DFT results

formula; space group; functional; result
tetragonal IrRuSi2Y; #119; r2SCAN; "reflectance (450 nm) 40 %; reflectance (550 nm) 45 %; reflectance (633 nm) 47 %; reflectance (650 nm) 48 %"
orthorhombic As2Pd3Rh; #72; r2SCAN; "interband ε2 (0.5 eV) 26; interband ε2 (0.75 eV) 19; interband ε2 (1 eV) 22; interband ε2 (1.25 eV) 25; interband ε2 (1.5 eV) 34; interband ε2 (2 eV) 17"
cubic AlLi2Rh; #216; r2SCAN; "mean Bader charge (Li) 0.83 e; mean Bader charge (Rh) -2.79 e; mean Bader charge (Al) 1.12 e"
orthorhombic Ge2PtRh; #26; r2SCAN; "absorption of a small sphere in water (400 to 700 nm) 9.9 μm²/μm³; absorption of a small sphere in water (700 to 1350 nm) 3.7 μm²/μm³"